DFT results

PBEsol gives Np1 O1 S1 (100) (No. 129) (7.5 Å film) a largest single-site spin moment (m<sub>max</sub>) of 2.787 μB.

SG4 predicts that Be1 Cu2 I4 (101) (No. 121) (10.5 Å film) has an ionization energy of 5.19 eV.

mBJ predicts that In incorporated on the Mg sublattice (site 2 of 4) in ordered Mg<sub>0.875</sub>Zn<sub>0.125</sub>O (No. 166) (14.3% In) (remark: doubtful) has a calculated width of the largest electronic gap close to E<sub>F</sub> of 1.404 eV.

r2SCAN gives Zn incorporated on the Pt sublattice (site 5 of 7) in Ag5 Pt7 (No. 8) (1 in 21) a length of lattice vector a of 9.333 Å, a b-axis lattice constant of 2.783 Å, a c-axis length of 14.91 Å, a ⟨d⟩ from the doped site to its 12 NNs of 2.804 Å and a volume change per atom of -0.206 %.

PET-OMat-S (machine-learned potential) gives Ti incorporated on the vanadium sublattice in V1 W1 (No. 221) (1 in 16) a substitution energy of 0.38 eV.

PBEsol predicts that the neutral Ca vacancy in As3 Ca2 Mg5 N2 (No. 139) (24-atom cell, from the pure elements) has a defect formation enthalpy ΔH<sub>f</sub> of 4.98 eV.

r2SCAN+SOC predicts that the (100) surface of Rb2NaHgF6 (I4/m) (6.1 Å film) has an electron work function of 7.31 eV.

r2SCAN predicts that Ga3 V5 (100) (No. 119) (9.1 Å film) has a mean nearest-neighbor separation of 2.557 Å, a slab thickness d between the centres of the outermost atoms of 7.625 Å and a minimum distance between any two atoms of 2.463 Å.

r2SCAN gives RhPt2Bi4 (C2/m) a DOS within ~0.2 eV of E<sub>F</sub> of 0.469 states/eV per atom.

LDA gives a neutral N interstitial in WMo3N2 (P-4m2) (24-atom cell) a DOS within ~0.4 eV of E<sub>F</sub> of 0.558 states/eV per atom.

SCAN+rVV10 predicts that ordered Cd<sub>0.8</sub>Hg<sub>0.2</sub>S<sub>0.6</sub>Te<sub>0.4</sub> (010) (No. 8) (4.3 Å film) (remark: doubtful: it includes the strain energy of another functional's geometry) has a surface formation energy of 0.33 J/m^2.

PBEsol gives Y substituting for Ca in Sr2CaTaO6 (P21/c) (1 in 4) a DOS within ~0.4 eV of E<sub>F</sub> of 0.922 states/eV per atom.

HSE06 predicts that the neutral N vacancy (site 2 of 3) in La1 N4 Nb1 Sr2 (No. 31) (32-atom cell, from the pure elements) (remark: doubtful: it includes the strain energy of another functional's geometry) has a defect formation enthalpy ΔH<sub>f</sub> of 3.22 eV.

LDA predicts that Li substituting for Ga (site 2 of 3) in Sr2Au3Ga4Sb (C222) (1 in 12) has a DOS within ~0.4 eV of E<sub>F</sub> of 0.401 states/eV per atom.

DD-RSH-CAM gives Zn substituting for Mn in Rb2NaMnF6 (I4/mmm) (1 in 4) (remark: doubtful: the k-points may have missed a band edge, or a crossing of bands) a calculated energy gap between occupied and unoccupied states of 0.456 eV.

PBEsol+D3(BJ) gives Cl incorporated on the Te sublattice (site 5 of 7) in Bi2 S2 Sb4 Te7 (No. 156) (1 in 21) (remark: doubtful: it includes the strain energy of another functional's geometry) a substitution energy of -0.33 eV.